PuPd2Si2 in I4/mmm, (100) surface, 6.1 Å film by GGA-PBEsol (remark: not the ground state) => surface energy 1.74 J/m2
TaSnPtS6 in Cm, sheet, 2 layers by rVV10 => work function 5.55 eV
HfTiNiSi2 in I-4m2, tetragonal by GGA-PBEsol => shear modulus (Hill average) 48.62 GPa, Young's modulus (Hill average) 132.2 GPa, elastic constant C11 203.3 GPa, elastic constant C12 136.6 GPa, elastic constant C13 121.4 GPa, elastic constant C33 255.6 GPa
CsHSe, slab model of the (100) surface, ~10 Å thick, indexed on the ordered crystal's axes, outermost Cs replaced by Na by HISS+SOC => electron affinity 2.04 eV
Co3Cu in P-6m2, hexagonal by HSE (remark: doubtful: the cells may be in different spin or electronic states, so their differences needn't come from the stated change) => density of states within about 0.4 eV of the Fermi level 0.304 states/eV per atom, spin polarisation near the Fermi level -27.60 %, largest spin moment on one atom 2.125 μB
ordered Mg0.25Zn0.75Pd in P4/mmm, tetragonal by GGA-PBEsol => density of states within about 0.4 eV of the Fermi level 0.234 states/eV per atom
(001)-oriented La2PtN2 surface in I4/mmm, tetragonal, film 12.6 angstroms in thickness by r2SCAN+rVV10+SOC => work function 2.41 eV
(110)-oriented Zr5Fe4Co surface in P4/mmm, tetragonal, film 8.8 angstroms in thickness by r²SCAN => computed band gap 0.00 eV
Sr2Cu2Zn in C2/m, monoclinic by AM05 => density of states within about 0.4 eV of the Fermi level 0.541 states/eV per atom
La4GeAsS2 in P2/m, monoclinic, neutral Ge on the As site (Ge_As), 32-atom supercell by r²SCAN => density of states within about 0.4 eV of the Fermi level 0.251 states/eV per atom
La5Zn2Sn in I4/mcm, tetragonal, neutral La monovacancy (V_La) (14-fold site), 32-atom supercell, elemental reference states by HSE (remark: doubtful: it includes the strain energy of another functional's geometry) => formation energy 1.74 eV
Ba6Sr2Pd in Fm-3m, neutral N interstitial, 36-atom cell, from the pure elements by r²SCAN (remark: doubtful: the cells may be in different spin or electronic states, so their differences needn't come from the stated change) => formation energy -1.72 eV
(101)-oriented Nb5Cr4Fe surface in P4/mmm, tetragonal, film 9.0 angstroms in thickness by r²SCAN => magnetic moment 0.70 μB/atom
Hf2ZrTiAsS7 in P1, triclinic, widely separated impurity pair by TM (remark: doubtful: it includes the strain energy of another functional's geometry) => interaction energy of the pair (negative for attraction) -0.441 eV
(001)-oriented SrCaInN surface in Cmcm, orthorhombic, film 9.9 angstroms in thickness by HSE => work function 3.19 eV
baryte (barium sulfate), (100) face, film 4.4 angstroms in thickness by r2SCAN+D3(BJ)-ATM => electron affinity 1.06 eV
Sc5SiSeS3 in Cm by HSE12s => computed band gap 0.00 eV
Y5Co2Si in Fmmm, orthorhombic, Ca substitutional on Y (Ca_Y) (5-fold site), substituted fraction x = 1/20 by HSE (remark: doubtful: it relaxed to a cell whose proportions differ from the given one's by over 8%) => substitution energy 0.32 eV
ordered Ta0.25Nb0.75Co3 in Im-3m, cubic by r²SCAN => volume 11.7 Å³/atom
Mn3CrPt12 in Im-3m, cubic by GGA-PBEsol => bulk modulus 253 GPa
(10-10)-oriented Hf3AuCu2Zn3 surface in P-62m, hexagonal, film 12.0 angstroms in thickness by HSE => computed band gap 0.00 eV
Ge3SeTe2 in P3m1, trigonal, S substitutional on Se (S_Se), substituted fraction x = 1/4 by GGA-PBEsol => substitution energy 0.03 eV
ScAgPtO4 in Imma, orthorhombic, neutral Ag monovacancy (V_Ag), 28-atom supercell by r2SCAN+D3(BJ) => computed widest gap near the Fermi level 1.368 eV, computed gap between filled and empty levels 0.000 eV
Ca2H3Br in P-3m1, trigonal, neutral Ca self-interstitial (Ca_i), 54-atom supercell by HSE => computed widest gap near the Fermi level 2.050 eV, computed gap between filled and empty levels 0.844 eV, net spin moment of the cell 2 μB, largest spin moment on one atom 0.214 μB